DFT results

compound & case & method & quadrupole coupling eQVzz/h of ²⁷Al [MHz] & net spin on the atom (in its Voronoi cell) [electrons] \\
\hline
w-AlN & W-on-Al substitution, charge +2, spin 1/2, about Cs symmetry, nucleus: Al with 4 N at 1.86 to 1.95 Å, 3.21 Å from the atom with the most spin, mean of 2 alike & PBEsol on HSE06 geometries & 7.08 & 0.008 \\